First-principles data

| Formula | Symmetry | Method | Remark | Result |
|---|---|---|---|---|
| Na2HoIO6 | P21/c | r²SCAN shifted to the HSE06 gap | - | static refractive index n(0) 1.79; high-frequency dielectric constant 3.22; n at 589 nm 1.82; long-wavelength Δn 0.002; Δn(589 nm) 0.002; Abbe's number 45 |
| Nd2Ru3Ge5 | Ibam | DFT (r2SCAN) | - | CIELAB lightness L* 73; a* value -1; b* coordinate in CIELAB colour space 3; CIELAB chroma C* 4 |
| La8Ge3SbTe4 | R-3m | r²SCAN+rVV10 | - | ρλ product along the least favorable axis 53.5 ×10⁻¹⁶ Ω m² |
| K2Ru3O8 | C2/m | DFT (r2SCAN) | - | enthalpy of formation -1.3 eV per atom |
| SrPb2Sb2 | R-3m | r²SCAN+rVV10 | - | ⟨q_Bader⟩(Sr) 1.40 e; ⟨q_Bader⟩(Pb) 0.33 e; ⟨q_Bader⟩(Sb) -1.03 e |
| Sc6IrIn5 | Immm | DFT (r2SCAN) | - | plasma frequency ωp 2.76 eV; r.m.s. Fermi speed 3.07 ×10⁵ m/s; λ × ρ0 22.2 ×10⁻¹⁶ Ω m²; plasma frequency along the direction where it is lowest 2.59 eV; ωp,max 2.94 eV; product of resistivity and electron mean free path along the most favourable axis 20.3 ×10⁻¹⁶ Ω m² |
| Sr4Co3C5 | P-1 | DFT (r2SCAN) | - | closest C–C contact distance 1.30 angstrom; first-neighbor distance r(Co–C) 1.82 angstrom; first-neighbor distance r(Sr–C) 2.71 angstrom |
| FePd3Al4 | P4/mmm | DFT (r2SCAN) | With all its spins parallel, the crystal lies 100 meV per spin above this order in r2SCAN, which is far less than in the model. So its spins don't follow the model, and none of these values can be relied on | average spin moment ms per Fe site including the moments it induces 1.19 μ_B |